First-principles data

3C-silicon carbide [F4̄3m, #216], Fe at the Si position, 3C polytype, charge +1, spin 1/2, about D2d symmetry, nucleus: Si with 4 C at 1.88 to 1.92 Å, 3.09 Å from the atom with the most spin, mean of 4 alike; DD-PBE0 on HSE06 geometries (remark: the ground state is unsure; may be spin-contaminated); site spin magnetisation (Voronoi-cell integration): 0.011 electrons
monoclinic HfO2 [P21/c], Nb on Hf's site next to a vacancy of O, charge -1, spin 1, on the O site with 4 Hf at a mean 2.20 Å, about C1 symmetry, nucleus: O with 3 Hf at 2.04 to 2.13 Å, 3.52 Å from the atom with the most spin; r²SCAN on HSE06 geometries; site spin magnetisation (Voronoi-cell integration): 0.032 electrons
alpha-gallium nitride, defect pair of Mn at the Ga position and Sc at the Ga position, charge +1, spin 3/2, about Cs symmetry, nucleus: Ga with 4 N at 1.93 to 1.98 Å, 3.25 Å from the atom with the most spin, mean of 2 alike; PBEsol on HSE06 geometries; site spin magnetisation (Voronoi-cell integration): 0.008 electrons
rutile germanium dioxide, Y at the Ge position, charge 0, spin 1/2, about Cs symmetry, nucleus: Y with 8 O at 2.05 to 3.02 Å, part of the defect, 2.3 Å from the atom with the most spin; r²SCAN on HSE06 geometries; site spin magnetisation (Voronoi-cell integration): -0.005 electrons